Computed values

When the bond scission of adsorbed Al(CH3O)(CH3)2 that gives Al(CH3)2* and CH3O* on the Al-terminated (110) surface of Al3Ta is calculated with harmonic transition-state theory on RPBE//rev-vdW-DF2, the log10 of the forward rate constant in s⁻¹ (200 °C) is 4.7, the log10 of the forward rate constant in s⁻¹ (300 °C) is 6.1, the log10 of the forward rate constant in s⁻¹ (400 °C) is 7.0, the log10 of the backward rate constant in s⁻¹ (300 °C, per site at unit coverages) is 9.6 and the log10 of the reaction probability per collision from the gas (300 °C) is -4.6.
When the 6 Ga atoms in a-In–Ga–Zn–O with cation ratio In:Ga:Zn = 5:1:6 (quenched, defect-free, sample ID 4) is calculated with DFT-r2SCAN (remark: such values missed their lab check; a learned potential made the glass), the mean size of the quadrupole coupling C_Q of ⁷¹Ga (over all) is 15.9 MHz and the mean size of the quadrupole coupling C_Q of ⁷¹Ga (over the 5 bonded to 4 O) is 17.0 MHz.
When SiMe3(NMe2) adsorbed on a free monolayer of h-BN (adsorbed without dissociation, 0.74/nm²) is calculated with r²SCAN+rVV10 (remark: not checked against measurements), the adsorption energy (negative if bound) is -0.50 eV.
When a Pb dopant on a Si site in Si2ON2 [#36] is calculated with DFT-r2SCAN, the unpaired electrons (charge +1) is 1, the unpaired electrons (charge 0) is 0.0, the unpaired electrons (charge -2) is 0.0 and the unpaired electrons (charge -4) is 0.0.